Calculated properties

Formula; Space group; Case; Method; Remark; Result
the aqueous cleavage of the Si-Br bond of Si(SiH3)3-Br (a cluster model of silicon after a halogen's etch) by acid hydrolysis with H3O⁺; -; no further explicit waters, etchant at 1 mol/L, direct path with no adduct; ωB97M-V/SMD//B3LYP-D4; "this method missed its lab check; with so few waters the separated reactants lie too high, so the etchant seems too reactive"; "ΔE_elec of the reactant complex vs. separated reactants -10.5 kJ/mol; ΔEel of the TS relative to the separated reactants, concerted Si-O formation, Si-Br breaking and H transfer 165.1 kJ/mol; ΔEel(separated reactants → product complex) 47.1 kJ/mol"
fifth transition state in the aqueous cleavage of the Si-Si bond of SiF3-SiH2OH (a cluster model of silicon) by HF2⁻; -; "3 further explicit waters, etchant at 1 mol/L, associative path; at this point: 3 H transfers"; ωB97M-V/SMD//B3LYP-D4; -; "central Si atomic charge (IAO) 1.99 e; IAO atomic charge on the departing Si atom 0.34 e"
CaMgSi2O6 (amorphous); -; reaction Si-O + HF → Si-F + H-O of one molecule with one Si-O bond, at one 1.6 Å bond picked for a low transition state, with the attacked Si bonded to 4 O, and the leaving O to 1 Si and 2 Ca at angles of 94° and 134° to the bond; PBE0-D3(BJ) on r²SCAN+rVV10 geometries; "barely checked against measurements; a learned potential made the glass; other bonds change too; probably about 0.2 eV too low, to judge by coupled cluster on molecules; the search is unsure in glasses with a metal; the attacked bond doesn't fully break"; TS energy (relative to the isolated molecule and bare glass) -0.23 eV
interstitial oxygen near the interface between amorphous HfO2 and the underlying amorphous SiO2; -; 1.3 Å into the amorphous HfO2 from interface 1, bonded to 3 Hf at charge +1, bonded to 1 Hf + 1 Si at charge -2; DFT-HSE06; "one site in one model; a metastable level; includes a wider rearrangement of the stack; not converged with the cell's size; its depth differs with its charge; this method missed its lab check"; "(-1/-2) charge transition level above the VBM of amorphous HfO2 1.03 eV; trap level (-1/-2) below EC of a-HfO2 4.52 eV; (-1/-2) charge transition level above the VBM of amorphous SiO2 1.85 eV; trap level (-1/-2) below EC of a-SiO2 5.63 eV"
(100)-oriented Si0.5Ge0.5 with a bare surface (tilted dimers, p(2×2) superstructure); -; "Si atom (in H6NSi2; bonded to 3 H and N; one of 2 alike) of reacted trisilylamine (split into SiH3 (on Ge) and H6NSi2 (on Si)), coverage 0.82 per nm²"; r²SCAN+rVV10; "one random arrangement of the alloy; other products may be lower"; "shortest Si–H bond 1.48 Å; largest bond length d(Si–H) 1.49 Å; d(Si–N) 1.74 Å; z − z(top heavy atom of the adsorbate-free surface) 1.8 Å"
α-Ga2O3:Ce (R-3c) with 1.56% of Ga replaced by Ce (6.5 × 10^20 cm^-3); -; periodic array of neutral dopants, at the undoped r2SCAN lattice, no spin-orbit coupling; DFT-r2SCAN; "not checked against measurements; dopant states pin the Fermi level, so the carrier count is an estimate"; "mean energy of the lowest majority-spin Ce f level in the conduction band (above the valence band edge) 3.97 eV; bottom of the lowest majority-spin Ce f level in the conduction band (above the valence band edge) 3.96 eV; top of the lowest majority-spin Ce f level in the conduction band (above the valence band edge) 3.97 eV; filling of the lowest majority-spin Ce f level in the conduction band 88 %; share on Ce of the lowest majority-spin Ce f level in the conduction band 97 %"
amorphous Ga-Zn-O with Ga:Zn = 5:1; -; "O atom (bonded to 3 Ga; 3.43 Å from the defect) at an O vacancy with one H 2.9 Å away (charge -1; as H on metal; the missing O was bonded to 3 Ga; the metals nearest to the vacant site are Ga at 1.6 Å, Ga at 1.6 Å, Ga at 2.1 Å, Ga at 3.4 Å and Ga at 3.4 Å)"; DFT-r2SCAN; "not checked against measurements; a learned potential made the glass; metals trap two of the electrons; without the cell's charged background, about 0.2 eV higher per unit of positive charge; with the core hole its sign may differ"; "initial-state O 1s core-level shift (CLS) from the mean O binding energy in the defect-free film -0.29 eV; initial-state chemical shift of the O 1s XPS binding energy from the same atom's defect-free value 0.07 eV"
the gas-phase protolysis NbF5 + HBr → NbBrF4 + HF; -; -; ωB97M-V//ωB97X-D3(BJ); this method missed its lab check on transition metals' reaction enthalpies; "molar reaction enthalpy ΔrH at T = 298 K 35.8 kJ/mol; Gibbs free energy of the products relative to the reactants at 100 °C and 1 bar 34.0 kJ/mol; Gibbs free energy of the products relative to the reactants at 200 °C and 1 bar 33.6 kJ/mol; Gibbs free energy of the products relative to the reactants at 300 °C and 1 bar 33.2 kJ/mol; Gibbs free energy of the products relative to the reactants at 400 °C and 1 bar 32.9 kJ/mol"
a Si dangling bond (backed by one Ge, one O and one Si) with added H near the interface of SiO2 on Si0.5Ge0.5(001) strained to Si; -; 0.7 Å into the Si0.5Ge0.5 from interface 2; DFT-r2SCAN; "one site in one model; a lower structure may be missing; the same calculation in HSE06 missed its lab check"; E_pass (vs. H2 molecules, EF at Si0.5Ge0.5 midgap, exothermic if negative) -1.01 eV
tantalum arsenide TaAs; I4_1md, tetragonal; free-standing 0.59 nm thick (001) film, 4 atomic layers, unlike faces with the top one Ta-terminated, with 8.4 H atoms/nm² adsorbed in an ordered layer on the top face; DFT-r2SCAN; "magnetic here, unlike the bulk, perhaps spuriously; functionals differ widely on its moments"; Fermi-level DOS normalized per conductor atom 0.349 states/(eV atom)
Au-Al compound AuAl2; Fm-3m, cubic; Ta diffusing by the vacancy mechanism, on Al's site, paired with a vacancy of Al; optB86b-vdW on r²SCAN geometries; "not checked against measurements; activation energies built on it missed their lab check"; "Em (3D) 1.43 eV; energy of the highest solute–vacancy exchange transition state above the lowest-energy solute–vacancy pair 1.43 eV"
bare (0001)-oriented β-Si3N4 surface; -; "band of the N-C stretch of CH2 bonded to C and N (mixed with the rock of CH3 bonded to C; the 2nd highest in wavenumber of 4 such; one mode per cell) at the reacting site after the step Hf(NEtMe)4 → Hf(NEtMe)3* + NEtMe*, 1.5 nm² cell"; rev-vdW-DF2; "such values missed their lab check in r2SCAN+rVV10; the product may have lower forms"; harmonic vibrational frequency 1003 cm-1
second transition state (TS2) in the mechanism by which HBr cleaves the Cd–Se bond of Cd(OH)(H2O)2-SeH (a cluster representing CdSe) in water; -; "3 further explicit waters, etchant at 1 mol/L, its parts already together, a path on which the metal first binds the new group; at this point: Cd-Se breaks"; ωB97M-V/SMD//B3LYP-D4; -; "WBI(Cd–Se_leaving) 0.04; central Cd atomic charge (IAO) 1.51 e; IAO atomic charge on the departing Se atom -0.83 e"
Ru(0001) with 1 ML of H in fcc sites; -; "surface Ru atom (bonded to 3 H and 9 Ru, and to Si of the adsorbate; 0.2 Å above the adsorbate-free surface's top heavy atom) beside intact adsorbed SiF2, coverage 0.99 per nm²"; r²SCAN on r²SCAN+rVV10 geometries; a bond of the surface opens; "ground-state Bader charge of Ru 0.09 e; Bader charge of Ru with the core hole (hole charge included) -0.21 e"
Cu(110) (clean surface); -; "Si atom (in C3H9Si; bonded to 3 C, and to 2 Cu of the surface) of the adsorbed product of the step SiMe3(NMe2) → SiMe3* + NMe2*, coverage 0.93 per nm²"; RPBE ΔSCF on r²SCAN+rVV10 geometries; "its lab check passed, but had no case like this; the product may have lower forms"; Si 2p3/2 core-level binding energy (CLBE, Fermi-level reference, aligned to one measured peak) 99.42 eV
low-density non-crystalline InGaZnO4 (mass density 5.24 g/cm³); -; "O atom (bonded to 1 In and 2 Ga; 2.88 Å from the defect) at an O vacancy with one H 2.3 Å away (charge +1; as H on metal; the missing O was bonded to 1 In, 1 Ga and 1 Zn; the metals nearest to the vacant site are In at 2.1 Å, Zn at 2.4 Å, Ga at 3.3 Å, In at 3.5 Å and Zn at 3.7 Å)"; DFT-r2SCAN; "such values missed their lab check; a learned potential made the glass; includes a lasting rearrangement of the glass"; "C_Q(¹⁷O) 5.14 MHz; quadrupolar asymmetry 0.35"
W(110) (clean surface); -; "Cl atom (bonded to Ta, and to 2 W of the surface; one of 2 alike) of intact adsorbed TaCl5, coverage 0.88 per nm²"; r²SCAN ΔSCF on r²SCAN+rVV10 geometries; "its lab check passed, but had no case like this; partly dissociated, with a bond stretched by over 18%; at best metastable, as a reacted form is lower"; Cl 2p3/2 core-level binding energy (CLBE, Fermi-level reference, aligned to one measured peak) 199.12 eV
polar orthorhombic (Pca21) Hf0.5Zr0.5O2 with Ti on 12.5% of the cation sites; -; (111) film at -2% biaxial strain, one quasi-random Hf14Zr14Ti4O64 cell, single domain, axis 1 the long one and 3 along the polarization as counted from fluorite; DFT (LDA); not checked against measurements; effective piezoelectric coefficient d33,f of a clamped film along the film normal -2.51 pm/V
sapphire (Al2O3); -; H-Ga pair (H_i–Ga_Al), charge 0, spin 1/2, about C3 symmetry, nucleus: Al with 6 O at 1.85 to 1.98 Å, 3.67 Å from the atom with the most spin, mean of 3 alike, the higher in isotropic coupling's size of 2 such; PBEsol on HSE06 geometries; "this charge is never the stable one; the isotropic part lacks core polarization"; "a_iso(²⁷Al) 7.38 MHz; ²⁷Al anisotropic hyperfine constant b (A∥ = a + 2b) 0.71 MHz"
boron nitride; F-43m, no. 216; Zn replacing B, charge +1, spin 1, about C3v symmetry, nucleus: B with 4 N at 1.54 to 1.57 Å, 1.54 Å from the atom with the most spin, mean of 6 alike; r²SCAN on HSE06 geometries; in a test radical the isotropic part was over 25% off the all-electron value; "isotropic component of the boron-11 hyperfine interaction -6.53 MHz; ¹¹B anisotropic hyperfine constant b (A∥ = a + 2b) 0.69 MHz"
amorphous In-Zn-O with In:Zn = 2:1; -; "In atom (bonded to 6 O; 3.85 Å from the defect) at interstitial H (charge -1; as a hydroxyl; nearest metals In at 2.2 Å, In at 2.5 Å, Zn at 2.5 Å, In at 2.9 Å and Zn at 3.2 Å)"; DFT-r2SCAN; "such values missed their lab check, which had only other elements; a learned potential made the glass; it may ionize in a larger cell; metals trap two of the electrons, and in HSE06 such forms are almost never as stable as charge +1"; "¹¹⁵In nuclear quadrupole coupling constant (C_Q) 44 MHz; quadrupolar asymmetry 0.48"
1T-HfS2; -; Hf-site C (C_Hf); r²SCAN+rVV10 with HSE06 band edges; -; "zero-phonon line for hole capture in charge state -2 1.51 eV; relaxation energy E_rel (hole capture, initial charge -2) 0.80 eV; average phonon energy ⟨ħω⟩ for hole trapping at a defect of charge -2 33 meV; lower bound on the HR factor for hole capture at charge -2 24.5; ΔEb (classical, nonradiative hole capture, q = -2) 0.16 eV; 300 K emission peak width (FWHM) for capture of a VBM hole by the -2 charge state 0.51 eV"
3-atom tungsten nucleus on the clean monoclinic WO3(001) surface; -; lowest flat-lying form; r²SCAN+rVV10; "may include a change of the surface itself; an atom lies within the surface; the flat form may be barely stable, or a saddle; the flat form isn't level"; "closest W···W contact within the cluster 2.42 Å; d_min(O_surf) 1.90 Å; qB(cluster) 4.17 e; net spin magnetisation of the cluster by Hirshfeld partitioning 0.3 Bohr magnetons; binding energy of the cluster to the surface, relative to the free cluster in the same frozen geometry (positive if bound) 11.79 eV"
wurtzite Zn0.67Mg0.33O with Sc on 4.17% of the cation sites and compensating vacancies on 2.08% of the cation sites; -; stress-free, one quasi-random Zn29Mg16Sc2O48 cell, uniform polarization reversal through the layered hexagonal structure; r²SCAN+rVV10; "this method missed its lab check; real films switch at far lower fields"; "intrinsic switching field from the maximum slope of the energy path, forward 7.3 MV/cm; intrinsic switching field from the maximum slope of the energy path, backward 5.7 MV/cm"
cubic TiSrO3; -; W at an interstitial site (W_i); r²SCAN with HSE06 band edges; "a lower state may be missing; spin-orbit coupling matters here, and is left out; less sure for a partly filled d or f shell; the host's gap is unsure"; "ε(+3/+1) − Ev 2.92 eV; Ec − ε(+3/+1) 0.41 eV"
SiH3 on the Si-terminated IrSi(011) surface (axes b < a < c) with a precoverage of 5.1 F per nm²; -; 1.57 nm² cell; r²SCAN+rVV10//rev-vdW-DF2; the same calculation in rev-vdW-DF2 missed its lab check on clean surfaces; ΔEf [SiH4(g)/H2(g) reference] -1.84 eV
bixbyite In2O3; -; Mg-Ga pair (Mg_In–Ga_In), charge 0, spin 1/2, on the In site with 6 O at a mean 2.18 Å and the In site with 6 O at a mean 2.19 Å, about C1 symmetry, nucleus: In with 6 O at 2.11 to 2.33 Å, 2.33 Å from the atom with the most spin; PBEsol on HSE06 geometries; "a lower, rearranged state exists; the isotropic part lacks core polarization"; "¹¹⁵In isotropic hyperfine constant -56.4 MHz; anisotropic ¹¹⁵In hyperfine interaction constant b (A∥ = a + 2b) -2.14 MHz"
interstitial oxygen near the interface between amorphous HfO2 and the underlying amorphous In2O3; -; 6.9 Å into the amorphous In2O3 from interface 1, bonded to 2 O at charge +2, bonded to 4 In at charge -2, Fermi level at the VBM of amorphous In2O3, against O2 molecules; DFT-r2SCAN; "one site in one model; not checked against measurements"; defect formation energy in charge state 0 0.68 eV
gaseous ZrCpCl2; -; name: dichloro(cyclopentadienyl)zirconium; binary-encounter-Bethe (BEB) theory on G0W0 levels//ωB97X-D3(BJ); not checked against measurements; "Maxwellian EII rate coefficient at kT_e = 2 eV 1e-15 m³/s; Maxwellian EII rate coefficient at kT_e = 3 eV 6.6e-15 m³/s; Maxwellian EII rate coefficient at kT_e = 5 eV 3.8e-14 m³/s; Maxwellian EII rate coefficient at kT_e = 10 eV 1.8e-13 m³/s"
TiSi2O6 (amorphous); -; one H2O molecule, at one cell's bottleneck, in a ring of 5 Ti, 7 Si and 12 O atoms, centred 1.82 Å from the nearest atom of the undisturbed glass, closest contact H to O 2.02 Å, at the transition state; r²SCAN+rVV10; "a learned potential made the glass; one of the path's saddles is unconfirmed, so the barrier may be too low; a lower path may be missing"; "maximum guest harmonic frequency in the frozen-host approximation 3760 cm-1; 2nd highest harmonic frequency of the guest (host atoms fixed) 3660 cm-1; rigid-host harmonic frequency ω of guest mode 3 (in descending order of frequency) 1570 cm-1; 4th highest harmonic vibrational wavenumber of the guest in the rigid glass 590 cm-1; 5th highest harmonic vibrational wavenumber of the guest in the rigid glass 530 cm-1; 6th highest harmonic vibrational wavenumber of the guest in the rigid glass 420 cm-1"
amorphous 2:1:3 indium-gallium-zinc oxide; -; "In atom (neighbours O at 2.10, 2.11, 2.15, 2.29 and 2.42 Å; H at 1.90 Å; nearest metal In at 3.15 Å; 1.9 Å from the defect) at an O vacancy holding two H (charge 0; as two H on metals; the missing O was bonded to 2 In and 2 Zn; nearest metals In at 2.2 Å, In at 2.2 Å, Zn at 2.4 Å, Zn at 3.1 Å and Zn at 3.1 Å)"; DFT-r2SCAN; "not checked against measurements; a learned potential made the glass; with the core hole its sign may differ"; "initial-state In 1s core-level shift (CLS) from the mean In binding energy in the defect-free film -0.21 eV; initial-state chemical shift of the In 1s XPS binding energy from the same atom's defect-free value 0.09 eV"
Si vacancy with added 4 H near the interface of pseudomorphic Si0.5Ge0.5 on Si(001); -; 3.4 Å into the Si from interface 1; HISS; "one site in one model; shallow levels aren't counted"; charge state stable throughout the band gap of Si0.5Ge0.5 0.00 e